Simulation summary

monoclinic strontium aluminate
functional: r2SCAN0, of the electrons alone, at long wavelengths
n_max − n_min: 0.010
refractive index (RI): 1.613
lab value: refractive index 1.649 (at 589 nm, least principal value)

rhombohedral MgGa2Se2S2 (space group R-3m, no. 166)
functional: r2SCAN, of the electrons alone, at long wavelengths
n_max − n_min: 0.134
refractive index (RI): 2.395

orthorhombic mercury zirconium oxide HgZr2O5 (space group Cmcm, no. 63)
functional: HSE06, of the electrons alone, at long wavelengths
n_max − n_min: 0.085
refractive index (RI): 2.037

orthorhombic RbNb3O6(TeO3)2 (space group Pbcm, no. 57)
functional: r2SCANh, of the electrons alone, at long wavelengths
n_max − n_min: 0.112
refractive index (RI): 2.068

rhombohedral DySbTe3 (space group R3m, no. 160)
functional: r2SCAN, of the electrons alone, at long wavelengths
n_max − n_min: 0.739
refractive index (RI): 3.997

CuAlTeS (space group Cc)
functional: r2SCANh, of the electrons alone, at long wavelengths
n_max − n_min: 0.023
refractive index (RI): 2.624

ilmenite-type lithium niobate (space group R-3, no. 148)
functional: r2SCANh, of the electrons alone, at long wavelengths
n_max − n_min: 0.361
refractive index (RI): 1.997
lab value: LiNbO3 (R3c): size of the birefringence 0.09 (single crystal, at 589 nm); LiNbO3 (trigonal, R3c): refractive index 2.286 (at 633 nm)

ZnIn2SnO6 (space group R3)
functional: r2SCANh, of the electrons alone, at long wavelengths
n_max − n_min: 0.050
refractive index (RI): 2.025

thortveitite-type erbium disilicate
functional: HSE06, of the electrons alone, at long wavelengths
n_max − n_min: 0.055
refractive index (RI): 1.718

CaSnO3 (space group Pnma)
functional: r2SCANh, of the electrons alone, at long wavelengths
n_max − n_min: 0.009
refractive index (RI): 1.935

zircon-type ZrSiO4
functional: PBE0, of the electrons alone, at long wavelengths
n_max − n_min: 0.055
refractive index (RI): 1.913
lab value: size of the birefringence 0.058 (zircon, at 589 nm, normal (non-metamict) zircon), refractive index 1.923 (zircon, at 589.3 nm, 293 K)

Tl3TaSe4 (space group I-43m)
functional: HSEsol, of the electrons alone, at long wavelengths
n_max − n_min: 0.000
refractive index (RI): 2.706

tetragonal Ba3GeO5 (space group I4/mcm, no. 140)
functional: r2SCAN0, of the electrons alone, at long wavelengths
n_max − n_min: 0.001
refractive index (RI): 1.840
lab value: Ba3GeO5 (tetragonal): refractive index 1.9 (at 589 nm, least principal value)

rhombohedral manganese iron tantalum oxide Mn2FeTaO6 (space group R3, no. 146)
functional: HSE06, on the structure from r2SCAN+U, of the electrons alone, at long wavelengths
n_max − n_min: 0.082
refractive index (RI): 2.242

Mg3CdS4 (space group Pmn21)
functional: r2SCAN, of the electrons alone, at long wavelengths
n_max − n_min: 0.022
refractive index (RI): 2.027

triclinic bismuth titanium niobium oxide BiTiNbO6 (space group P1, no. 1)
functional: HSE06, of the electrons alone, at long wavelengths
n_max − n_min: 0.103
refractive index (RI): 2.238